Computed values

r2SCAN predicts that O vacancy decorated with 2 H atoms near the amorphous HfO2/amorphous InGa3Zn2O8 interface (2.5 Å into the a-InGa3Zn2O8 from interface 1) (remark: one site in one model; shallow levels aren't counted; the passivant doesn't stay bonded at the defect; includes a wider rearrangement of the stack) has a stable charge across the gap of amorphous InGa3Zn2O8 of 4 e.

HISS gives Si replacing Ga near the interface of an amorphous Al2O3 layer on amorphous InGa3Zn2O8 (2.0 Å into the a-InGa3Zn2O8 from interface 1) (remark: one site in one model; shallow levels aren't counted) a stable charge across the gap of amorphous InGa3Zn2O8 of 1 e.